PbBi₆Se₁₀ (space group R3̄m) by PET-OMat-S+D3(BJ) (machine-learned potential) -> lowest optical phonon at the zone centre (negative if imaginary) 14.62 cm⁻¹
wurtzite MgTe (space group P63mc), started as Cmc21 by PBE -> lowest optical phonon at the zone centre (negative if imaginary) 39.29 cm⁻¹, mean electronic relative permittivity 5.481
MgPdO₂ (space group R3̄m) by MACE-MPA-0 (machine-learned potential) -> lowest optical phonon at the zone centre (negative if imaginary) 71.39 cm⁻¹
PbSnSe₂ (space group Pmm2), cell parameters taken from PbSnS₂ by PBE -> lowest optical phonon at the zone centre (negative if imaginary) 34.55 cm⁻¹
ordered In₀.₇₅Ga₀.₂₅Te (space group I422) by PET-MAD-S 1.6 (machine-learned potential) -> lowest optical phonon at the zone centre (negative if imaginary) -52.75 cm⁻¹
PbZn₄S₅ (space group I4/mmm) by PET-OMat-S (machine-learned potential) -> lowest optical phonon at the zone centre (negative if imaginary) -146.8 cm⁻¹
TiZr₂O₆ (space group Immm), pressure: 6 GPa by rigid-ion Morse (force field) -> lowest optical phonon at the zone centre (negative if imaginary) 60.42 cm⁻¹
SiC (space group P63/mmc), at 4 GPa by vdW-DF2 -> lowest optical phonon at the zone centre (negative if imaginary) 36.40 cm⁻¹
Nb₂O₅ (space group Pmmn), +2% uniaxial deformation along [001] by CHGNet 0.3.0 (machine-learned potential) -> lowest optical phonon at the zone centre (negative if imaginary) 29.58 cm⁻¹
PbSb2O6-type CaSb₂O₆ (space group P3̄1m) by PBEsol -> lowest optical phonon at the zone centre (negative if imaginary) 136.6 cm⁻¹, mean electronic relative permittivity 3.610, long-wavelength refractive index (mean over directions) 1.900, birefringence (extraordinary less ordinary index) -0.190
AlB7As8 (space group Imm2) by PET-MAD-S 1.6+D3(BJ) (machine-learned potential) -> lowest optical phonon at the zone centre (negative if imaginary) -185.5 cm⁻¹
ordered AlP₀.₅As₀.₅ (space group P3m1), biaxially strained by +2.4% in the (0001) plane by PBE -> lowest optical phonon at the zone centre (negative if imaginary) 89.03 cm⁻¹, mean electronic relative permittivity 8.955
Na₂MgSn (space group P6₃/mmc), biaxially strained by -3% in the (0001) plane by PET-OMat-S (machine-learned potential) -> lowest optical phonon at the zone centre (negative if imaginary) 46.83 cm⁻¹
HgZn₅S₆ (space group P3m1) by Stillinger-Weber (force field) -> lowest optical phonon at the zone centre (negative if imaginary) 32.80 cm⁻¹
TiSe₂, two-dimensional crystal, cell parameters taken from TiS₂ by LDA -> lowest optical phonon at the zone centre (negative if imaginary) 138.5 cm⁻¹
HfNbN₂ (space group P6̄m2) by PBEsol -> lowest optical phonon at the zone centre (negative if imaginary) 140.0 cm⁻¹
Hf3WSi8 (space group Amm2) by PET-OMat-S (machine-learned potential) -> lowest optical phonon at the zone centre (negative if imaginary) 71.31 cm⁻¹
ScAlO₃ (space group R32) by r2SCAN -> lowest optical phonon at the zone centre (negative if imaginary) 212.1 cm⁻¹
Pb₂YNbO₆ (space group Fm3̄m), cell parameters taken from Ba₂YNbO₆ by r2SCAN -> lowest optical phonon at the zone centre (negative if imaginary) -182.1 cm⁻¹
Pb₄Al₂TaNbO₁₂ (space group I4/mmm) by MACE-MPA-0 (machine-learned potential) -> lowest optical phonon at the zone centre (negative if imaginary) -66.67 cm⁻¹
1T-SnS₂, biaxially strained by -1.2% in the (0001) plane by PBE+D3(BJ) -> lowest optical phonon at the zone centre (negative if imaginary) 204.4 cm⁻¹, mean electronic relative permittivity 7.911 [lab value: unstrained SnS2 (P-3m1): electronic permittivity 7.6 (in the basal plane, infrared reflectivity)]
Be₄Zn₄S₇Se (space group P3m1) by PET-OMat-S (machine-learned potential) -> lowest optical phonon at the zone centre (negative if imaginary) 37.02 cm⁻¹
Cu₂VN₂Br (space group P6̄m2) by SevenNet-l3i5 (machine-learned potential) -> lowest optical phonon at the zone centre (negative if imaginary) -178.6 cm⁻¹
Ca₂MgPdHg (space group Imm2) by PET-OMat-S (machine-learned potential) -> lowest optical phonon at the zone centre (negative if imaginary) 56.93 cm⁻¹